Simulation summary

A copper interstitial defect in diamond (C) (neutral, 1 unpaired electron) was studied in r2SCAN (remark: rough, as its electronic state depends on the k-points; rough, as an atom is too loosely held to be harmonic; the force constants are rough), where its stretching force constant between Cu and C (the 2 nearest C) equals 27.9 eV/Å², its stretching force constant between Cu and C (the 3rd to 4th nearest C) equals 17.8 eV/Å², its stretching force constant between Cu and C (the 5th nearest C) equals 14.8 eV/Å² and its stretching force constant between Cu and C (the 6th nearest C) equals 13.9 eV/Å².